Calculations on Sn2SSe3 [C2/m] (C2/m order with 39% unlike pairs) with r2SCAN+D3(BJ) yield a relative energy vs. the Cm ordering with 50% heteroatomic pairs of -1.009 meV per atom.
Calculations on Al4Pd5Mg [P4/mmm] with r2SCAN-L yield a cell volume per atom of 15 Å³/atom.
Calculations on KAgHgS2 [C2/m] (+3% biaxial strain in the (010) plane, other dimensions held) with GW (G0W0@HSE06) yield a calculated lowest direct bandgap of 1.489 eV.
With CHGNet 0.3.0 (machine-learned potential), we obtain for beta-cristobalite SiO2 [I-42d] (+4.5% shear strain between [100] and [001]) an energy relative to the unstrained structure of 1.731 meV per atom and a stress in shear of 0.947 GPa.